First-principles data

We ran PET-OMat-S (machine-learned potential) on In2Ga2AlAs5 (Cm) and found that its Debye temperature from elastic constants is 284.4 K.

We ran PBE on the (110) surface of ZnCdO2 (P4/mmm) (9.2 Å film) and found that its workfunction is 4.81 eV.

We ran PBEsol on Ge incorporated on the N sublattice (next to 2 Sc and 4 Y) in YSc3InN5 (I4mm) (1 in 25) and found that its unit-cell edge length a is 3.292 Å, its lattice constant c is 23.07 Å, its average of the 6 shortest interatomic distances from the doping site is 2.523 Å and its change in average atomic volume is 2.918 %.

When the (010) surface of CsNC (Amm2) (14.4 Å film) is calculated with r²SCAN, the CBM depth below vacuum is 1.16 eV.

We ran PBEsol on a neutral Al vacancy in InAlN2 (I-42d) (32-atom cell) and found that its M_tot per cell is 3 Bohr magnetons and its largest single-site spin moment (m_max) is 0.238 Bohr magnetons.

When P incorporated on the S sublattice in a sheet of WS2 (tungsten disulphide) (1 in 24) is calculated with PBE (remark: doubtful), the energy of substitution is 1.90 eV.

When Nb incorporated on the Mo sublattice in TaMoS4 (P-6m2) (1 in 4) is calculated with r2SCAN+rVV10 (remark: doubtful), the mean density of states in a window of roughly ±0.4 eV centred on EF is 0.422 states/eV per atom.

When a sheet of Ga2TeSe (R3m) (1 layer) is calculated with rVV10, the heat of formation is -0.35 eV per atom.

When an ultrathin sheet of BAs (boron arsenide) (P-6m2) (1 layer) is calculated with r²SCAN, the ionisation energy is 5.12 eV.

We ran MACE-MPA-0 (machine-learned potential) on TlAg3Se2 (C2/m) and found that its Debye temperature from elastic constants is 122.8 K.

When Cs2InAlBr2Cl4 (I4/mmm) is calculated with PBE, the directional harmonic mean hole mass ⟨1/mh*⟩⁻¹ is 0.928 m_0 and the max. Γ phonon freq. (computed cell) is 326.0 cm^-1.

We ran r²SCAN on SrCa2Ga3Ge3H3 (R3) and found that its directional harmonic mean hole mass ⟨1/mh*⟩⁻¹ is 0.276 m_0, its max. Γ phonon freq. (computed cell) is 1237 cm^-1 and its ΔE_mix vs. P3m1 CaGaGeH and P3m1 SrGaGeH is 1.981 meV per atom.

We ran RPBE on the (11-20) surface of ScAlO3 (scandium aluminate) (R3c) (10.1 Å film) and found that its CBM depth below vacuum is 2.49 eV.

When a (110) film of GaSb (about 9 Å thick, with As for the outermost Sb) is calculated with RPBE+D3, the CBM depth below vacuum is 4.04 eV.

When Pd2TeSe3 (Pc) is calculated with r2SCAN+rVV10, the mean density of states in a window of roughly ±0.4 eV centred on EF is 0.568 states/eV per atom.

We ran PBEsol on a neutral O vacancy (1-fold site) in MoPO5 (P4/n) (28-atom cell, from the pure elements) and found that its formation energy is 4.39 eV.